{"formula": "o-hafnium oxide", "sg": "Pca2₁, No. 29", "case": "C_O–Y_Hf, charge 0, spin 1/2, on the O site with 4 Hf at a mean 2.18 Å, about C1 symmetry, nucleus: O with 2 Hf at 1.99 to 2.11 Å and 1 Y at 2.26 Å, 2.62 Å from the atom with the most spin", "xc": "HSE", "remark": "the electron may be partly the host's own", "isotropic ¹⁷O hyperfine coupling a [MHz]": -18.6, "axial ¹⁷O hyperfine coupling b (A∥ = a + 2b) [MHz]": -5.53, "quadrupole coupling eQVzz/h of ¹⁷O [MHz]": 1.24, "field-gradient asymmetry η": 0.86, "net spin on the atom (in its Voronoi cell) [electrons]": 0.037, "net s spin on the atom (in its PAW sphere) [electrons]": 0.002}
{"formula": "wurtzite zinc oxide", "sg": "P6₃mc, No. 186", "case": "Cu_Zn–N_O, charge +3, spin 1/2, about Cs symmetry, nucleus: O with 1 N at 1.25 Å, 1.25 Å from the atom with the most spin", "xc": "PBEsol on HSE06 geometries", "remark": "may be spin-contaminated", "isotropic ¹⁷O hyperfine coupling a [MHz]": -9.69, "axial ¹⁷O hyperfine coupling b (A∥ = a + 2b) [MHz]": 24.3, "quadrupole coupling eQVzz/h of ¹⁷O [MHz]": -6.65, "net spin on the atom (in its Voronoi cell) [electrons]": 0.271}
{"formula": "m-zirconia", "case": "Ca_Zr–Ti_Zr, charge -1, spin 1/2, about C1 symmetry, nucleus: O with 3 Zr at 2.06 to 2.15 Å, 2.74 Å from the atom with the most spin", "xc": "PBEsol on HSE06 geometries", "remark": "this charge is never the stable one", "isotropic ¹⁷O hyperfine coupling a [MHz]": -2.77, "axial ¹⁷O hyperfine coupling b (A∥ = a + 2b) [MHz]": -4.93, "quadrupole coupling eQVzz/h of ¹⁷O [MHz]": -0.38, "net spin on the atom (in its Voronoi cell) [electrons]": 0.030}
{"formula": "α-alumina", "case": "Hf_Al–Vac_Al, charge +1, spin 3/2, about C1 symmetry, nucleus: O with 3 Al at 1.89 to 1.95 Å, 3.23 Å from the atom with the most spin", "xc": "r2SCAN on HSE06 geometries", "remark": "the ground state is unsure; in a test radical the isotropic part was over 25% off the all-electron value", "isotropic ¹⁷O hyperfine coupling a [MHz]": -31.6, "axial ¹⁷O hyperfine coupling b (A∥ = a + 2b) [MHz]": -37.9}